Computed values

triclinic In2Tl2Br5Cl (P1, No. 1) was studied in PET-OMAD-S (machine-learned potential), where its bulk modulus equals 17 GPa. Within SevenNet-l3i5 (machine-learned potential), CdAl4Sb4Se (R3m) is found to have a bulk modulus of 44 GPa. Within GGA-PBEsol, CoPt3Si8 (Pm-3m) is found to have a bulk modulus of 175 GPa. tetragonal Au5IrCr2 (I4/mmm, No. 139) was studied in MACE-MPA-0 (machine-learned potential), where its bulk modulus equals 158 GPa. orthorhombic Y3SbTe2 (Immm, No. 71) was studied in MACE-MPA-0 (machine-learned potential), where its bulk modulus equals 57 GPa. Au4Cu (I4/mmm) was studied in EAM (force field), where its bulk modulus equals 154 GPa. tetragonal Ga2SiSe (I-42d, No. 122) was studied in DFT-LDA, where its bulk modulus equals 68 GPa. Within PET-OMat-S (machine-learned potential), monoclinic CdBe2Mg3Te6 (Cm, No. 8) is found to have a bulk modulus of 39 GPa. rhombohedral ZnPdSr2 (R3m, No. 160) was studied in MACE-MPA-0 (machine-learned potential), where its bulk modulus equals 23 GPa. Within MACE-MPA-0 (machine-learned potential), Sr2ZnO2Br2 (C2/m) is found to have a bulk modulus of 42 GPa. Lu4SnC2Bi (P-6m2) was studied in r²SCAN, where its bulk modulus equals 92 GPa. Ta2NbRu3Ni3Cu3 (P-1) was studied in GGA-PBEsol, where its bulk modulus equals 243 GPa.